Computed values

Task: estimate the result of a mean-field microkinetic model on RPBE//rev-vdW-DF2 (worse than guessing on published processes) for thermal ALD of Ni on Ni(111) from Ni(tmeda)Cl2, then Si2H6 (doses: 10 Pa for 2 s then 100 Pa for 10 s, with 5 s purges, tmeda: tetramethylethylenediamine) (remark: this model missed its lab check; the model has no sink for the precursor's carbon, so any that stays limits growth; some by-products' volatility is assumed; the precursor may be bound too weakly, as this method favours another spin; no growth of Ni, with solid C favoured; that may be false, as this functional puts deposition too far uphill).
Answer: net Ni growth per cycle at 200 °C 0.00 atoms/nm²